With r²SCAN, we obtain for Ca3Al2Si3O12 (Ia-3d) a magnetic moment of 0.0 μB per atom.
With optB86b-vdW, we obtain for aluminum monoselenide (P6₃/mmc) a magnetic moment of 0.0 μB per atom.
Calculations on calcium tin oxide (R3̄) with optB86b-vdW yield a magnetic moment of 0.0 μB per atom.
With r²SCAN, we obtain for zircon-type NbBO₄ a magnetic moment of 0.0 μB per atom.